First-principles data

tetragonal BaTiO3 (P4mm), Pt on the Ba site; r²SCAN (remark: the perfect host is probably unstable at 0 K); net atomic charge of Pt from Bader analysis, defect charge state +6: 1.76 e; net atomic charge of Pt from Bader analysis, defect charge state +5: 1.65 e; net atomic charge of Pt from Bader analysis, defect charge state +1: 1.13 e; net atomic charge of Pt from Bader analysis, defect charge state 0: 0.80 e
zinc blende BN, Pt on the B site; r²SCAN (remark: this charge state isn't settled); net atomic charge of Pt from Bader analysis, defect charge state +1: 0.99 e